DFT results

- Sb₂SSeTe in R3m, +1.5% biaxial strain in the (0001) plane: GLLB-SC (remark: doubtful) hole mass (harmonic mean over directions) 0.211 m_e
- RuNiCu in I4mm: SCAN (remark: doubtful: it includes the strain energy of another functional's geometry) energy of formation 0.21 eV per atom